Computed values

LuYCo$_{6}$B$_{4}$ [P6/mmm] by r2SCAN → volume 10.6 Å³ per atom